Crystal	Symmetry	System	Theory	Remark	Result
TiVAl$_{2}$	-	(100)-oriented slab, about 8 Å thick ({110} on the underlying tetragonal axes), with Tl for the outermost Al	DFT (r2SCAN)	doubtful	density of states within about 0.2 eV of the Fermi level 0.740 states/eV per atom; spin polarisation near the Fermi level -17.05 %; largest spin moment on one atom 1.889 μB
cubic ScPdCuSn	F-43m, cubic	(110)-oriented surface, 6.8 Å film	DFT-PBEsol	-	density of states within about 0.2 eV of the Fermi level 0.679 states/eV per atom
hexagonal Zr$_{6}$CuTe$_{2}$	P-62m, hexagonal	(10-10)-oriented surface, 19.7 Å film	optPBE-vdW	-	density of states within about 0.2 eV of the Fermi level 1.008 states/eV per atom
tetragonal Ti$_{3}$Rh$_{2}$Pd	P4/mmm, tetragonal	(110)-oriented surface, 8.2 Å film	HSE12s	-	density of states within about 0.2 eV of the Fermi level 0.721 states/eV per atom